Computed values

Compound; System; Functional; Remark; Segregation energy from its most stable form, off the lattice sites beside an empty Si site, in bulk TiSi2 (negative if bound) (most stable site) [eV]
C on an interfacial Si site (coherent interface, C54 TiSi2(001) / O-terminated α-quartz SiO2(0001)); one solute in every 0.59 nm², 1:1 surface cells coincident, 0.1° twist, SiO2 lattice strained by -2.9% and -3.4%, axes ordered from a (shortest) to c (longest); DFT (PBEsol); "not checked against measurements; an idealized interface, with no sites tried inside the SiO2; the solute relaxes over 1 Å off that site"; -2.86